Computed values

Q: What does PBE+D3(BJ) give for the (001) orthorhombic KO4Cl surface (thickness t = 7.3 Å)?
A: The calculated direct band gap is 5.650 eV.
Measurements on bulk KO4Cl (Pnma) find a band gap of 6.0 eV (approximate value).

Q: What does r2SCAN+D3(BJ) give for Sn2ZrS6 [C2/m]?
A: The mean atomic volume is 23 A^3/atom.

Q: What does PBE+D3 give for Si_N (next to 1 Ge and 3 Zn) in ZnGeN2 [R3m] (-0.8% biaxial strain in the (0001) plane (indexed on the ordered cell), 1 in 14) (remark: doubtful: the moment doesn't fit the electron count, so bands are partly filled on this k-mesh)?
A: The total magnetic moment per cell is 1.156 μB and the largest atomic spin magnetic moment is 0.391 μB.

Task: estimate the GGA-PBE result for the (100) surface of W2Mo [C2/m] (19.1 Å film).
Answer: mean nearest-neighbor separation 2.709 Å, slab thickness d between the centres of the outermost atoms 17.18 Å and closest atom–atom distance 2.646 Å

Q: What does GGA-PBEsol give for the (110) L10 PtNi surface (thickness t = 3.8 Å)?
A: The net magnetization is 0.6 μB/atom.

Q: What does DFT-LDA give for the (11-20) ordered Ga0.5Al0.5N surface [P3m1] (thickness t = 4.7 Å)?
A: The E_surf is 2.4 J/m2.

Q: What does rev-vdW-DF2 give for a freestanding sheet of 1T-CrTe2 (layer count 1)?
A: The electron work function is 5.3 eV.

Q: What does r2SCAN+SOC give for V_Ti^0 in ordered Hf0.5Ti0.5Ga2 [I-4m2] (simulation box of 24 atoms)?
A: The density of states N(E) averaged over approximately E_F ± 0.4 eV is 0.331 states/eV per atom.

Task: estimate the GGA-PBEsol result for the (010) VNbO5 surface [Cm] (thickness t = 3.7 Å).
Answer: conduction band minimum below the vacuum level 4.6 eV

Q: What does HSEsol give for Mo_Ta in Ta2O5 [Pmmn] (12.5% Mo doping) (remark: doubtful)?
A: The calculated widest DOS gap near the Fermi level E_F is 1.598 eV, the total magnetic moment per cell is 1 μB and the largest atomic spin magnetic moment is 0.868 μB.
When undoped Ta2O5 (phase not stated) is measured, the band gap is 3.9 eV.

Q: What does GGA-PBE give for the (11-20) ordered Cd0.5Zn0.5O surface [P3m1] (thickness t = 10.1 Å)?
A: The conduction band minimum below the vacuum level is 5.0 eV.

Task: estimate the r²SCAN result for a freestanding sheet of SnTi3S8.
Answer: ionization potential 6.5 eV